First-principles data

Within r²SCAN, Ta$_2$Ni$_3$Ge (space group P6$_3$/mmc) is found to have an unsigned on-site spin magnetic moment (Ta, w/ SOC) of 0.46 μ_B, an unsigned on-site spin magnetic moment (Ni, w/ SOC) of 0.59 μ_B and a net spin magnetic moment including spin–orbit interaction of 2.94 μB per formula unit. Within r2SCAN+rVV10, BaEuI$_2$Br$_2$ (space group P2/c) is found to have an unsigned on-site spin magnetic moment (Eu, w/ SOC) of 6.88 μ_B and a net spin magnetic moment including spin–orbit interaction of 6.98 μB per formula unit. Within r2SCAN+U+rVV10, HgMnF2 (space group R-3m) is found to have an unsigned on-site spin magnetic moment (Mn, w/ SOC) of 4.28 μ_B and a net spin magnetic moment including spin–orbit interaction of 5.00 μB per formula unit. MnSnF$_6$ (space group P312) was studied in r2SCAN+U, where its unsigned on-site spin magnetic moment (Mn, w/ SOC) equals 4.28 μ_B. Within r2SCAN+U, TlNpF$_5$ (space group Immm) is found to have an unsigned on-site spin magnetic moment (Np, w/ SOC) of 2.42 μ_B. Within r²SCAN, TaNbCrMn (space group P4mm) is found to have an unsigned on-site spin magnetic moment (Ta, w/ SOC) of 0.18 μ_B, an unsigned on-site spin magnetic moment (Nb, w/ SOC) of 0.24 μ_B, an unsigned on-site spin magnetic moment (Cr, w/ SOC) of 0.97 μ_B, an unsigned on-site spin magnetic moment (Mn, w/ SOC) of 0.33 μ_B and a net spin magnetic moment including spin–orbit interaction of 0.72 μB per formula unit. Li$_4$UTi$_3$S$_8$ (space group R-3m) was studied in r²SCAN, where its unsigned on-site spin magnetic moment (U, w/ SOC) equals 1.76 μ_B and its unsigned on-site spin magnetic moment (Ti, w/ SOC) equals 0.99 μ_B. Within r2SCAN+U+rVV10, NaSn2VCl8 (space group P2/m) is found to have an unsigned on-site spin magnetic moment (V, w/ SOC) of 1.74 μ_B. Fr$_3$MnF$_6$ (space group I4/mmm) was studied in r2SCAN+U, where its unsigned on-site spin magnetic moment (Mn, w/ SOC) equals 3.31 μ_B and its net spin magnetic moment including spin–orbit interaction equals 4.00 μB per formula unit. Cs$_4$KPu$_3$Cl$_{12}$ (space group Im-3m) was studied in r2SCAN+rVV10, where its unsigned on-site spin magnetic moment (Pu, w/ SOC) equals 4.99 μ_B and its net spin magnetic moment including spin–orbit interaction equals 16.59 μB per formula unit. CuSn(SO$_4$)$_2$ (space group P-1) was studied in r2SCAN+U, where its unsigned on-site spin magnetic moment (Cu, w/ SOC) equals 0.78 μ_B. Within r2SCAN+U, BaLaPuO$_6$ (space group P-31c) is found to have an unsigned on-site spin magnetic moment (Pu, w/ SOC) of 1.13 μ_B and a net spin magnetic moment including spin–orbit interaction of 0.96 μB per formula unit. Within r2SCAN+rVV10, Gd$_2$BiI$_2$ (space group P-3m1) is found to have an unsigned on-site spin magnetic moment (Gd, w/ SOC) of 7.10 μ_B. Within r²SCAN, Hf$_2$TiPd (space group P4/mmm) is found to have an unsigned on-site spin magnetic moment (Ti, w/ SOC) of 1.26 μ_B. SrCuPuS$_4$ (space group P2$_1$/m) was studied in r²SCAN, where its unsigned on-site spin magnetic moment (Pu, w/ SOC) equals 4.05 μ_B and its net spin magnetic moment including spin–orbit interaction equals 3.88 μB per formula unit. Within r2SCAN+rVV10, Ba$_6$AgTe$_2$I$_3$ (space group C2/m) is found to have an unsigned on-site spin magnetic moment (Ag, w/ SOC) of 0.21 μ_B. Ba$_3$TiTa$_2$O$_9$ (space group P-1) was studied in r2SCAN+U, where its unsigned on-site spin magnetic moment (Ti, w/ SOC) equals 1.07 μ_B. Within r2SCAN+U, RaCuFeF$_7$ (space group C2) is found to have an unsigned on-site spin magnetic moment (Cu, w/ SOC) of 0.74 μ_B and an unsigned on-site spin magnetic moment (Fe, w/ SOC) of 4.02 μ_B. LaNpN$_3$ (space group Imma) was studied in r²SCAN, where its unsigned on-site spin magnetic moment (Np, w/ SOC) equals 1.12 μ_B. Within r2SCAN+U, Fr$_2$NaNpCl$_6$ (space group Fm-3m) is found to have an unsigned on-site spin magnetic moment (Np, w/ SOC) of 3.56 μ_B and a net spin magnetic moment including spin–orbit interaction of 3.88 μB per formula unit. MnSn$_3$Te$_4$ (space group Cmmm) was studied in r2SCAN+rVV10, where its unsigned on-site spin magnetic moment (Mn, w/ SOC) equals 4.48 μ_B. Within r²SCAN, NaMnSb (space group P4/nmm) is found to have an unsigned on-site spin magnetic moment (Mn, w/ SOC) of 4.16 μ_B. Ba$_2$FeSbS$_5$ (space group Pnma) was studied in r2SCAN+rVV10, where its unsigned on-site spin magnetic moment (Fe, w/ SOC) equals 3.46 μ_B. V2PtGa (space group P4/mmm) was studied in r²SCAN, where its unsigned on-site spin magnetic moment (V, w/ SOC) equals 1.47 μ_B.